Calculated properties

[DFT (PBEsol)] CoFe4Mn3 (C2/m), under uniaxial strain of -2% in the [100] direction: density of states within about 0.2 eV of the Fermi level = 0.993 states/eV per atom, spin polarisation near the Fermi level = 46.91 %, largest spin moment on one atom = 2.368 μB, energy relative to the unstrained cell = 4.195 meV/atom, uniaxial stress, positive in tension = -5.905 GPa
[rev-vdW-DF2] V3WSi2Ge2 (Pm), [010], [100] shear strain component = +1.5%: density of states within about 0.2 eV of the Fermi level = 0.640 states/eV per atom
[DFT (PBEsol)] TiNiLi2S4 (P2/m), under uniaxial strain of -2% in the [001] direction: density of states within about 0.2 eV of the Fermi level = 0.590 states/eV per atom, spin polarisation near the Fermi level = 2.01 %, largest spin moment on one atom = 0.466 μB, energy relative to the unstrained cell = 1.313 meV/atom, uniaxial stress, positive in tension = -0.483 GPa
[vdW-DF-cx] TiSSe (P63mc) (remark: doubtful): density of states within about 0.2 eV of the Fermi level = 0.239 states/eV per atom
[DFT (PBEsol)] ZrSeTe, two-dimensional structure, uniaxially strained in-plane by -1%, normal to a shortest lattice vector: density of states within about 0.2 eV of the Fermi level = 0.288 states/eV per atom, energy relative to the unstrained cell = 0.698 meV/atom, uniaxial stress, positive in tension = -0.373 N/m
[r2SCAN meta-GGA] BiInIr (F-43m): density of states within about 0.2 eV of the Fermi level = 0.454 states/eV per atom, mean Fermi velocity = 7.034 10⁵ m/s
[WC] Al3NiRu (I4mm): density of states within about 0.2 eV of the Fermi level = 0.319 states/eV per atom
[LAK] Ge2SiC (P3m1), at 16 GPa (remark: doubtful): density of states within about 0.2 eV of the Fermi level = 0.234 states/eV per atom
[r2SCAN meta-GGA] HfTa2Mo2C5 (C2/m): density of states within about 0.2 eV of the Fermi level = 0.278 states/eV per atom
[r2SCAN+SOC] In3Lu (Pm-3m): density of states within about 0.2 eV of the Fermi level = 0.414 states/eV per atom, shear modulus (Hill average) = 27.41 GPa, Young's modulus (Hill average) = 71.75 GPa, elastic constant C11 = 98.92 GPa, elastic constant C12 = 44.27 GPa, elastic constant C44 = 27.47 GPa
[DFT (PBE)] RuTiBa2O6 (Fm-3m): density of states within about 0.2 eV of the Fermi level = 0.243 states/eV per atom, spin polarisation near the Fermi level = -89.11 %
[DFT (PBE)] PtCuSn2 (P-3m1), +0.8% biaxial strain in the (0001) plane: density of states within about 0.2 eV of the Fermi level = 0.386 states/eV per atom, mean Fermi velocity = 8.730 10⁵ m/s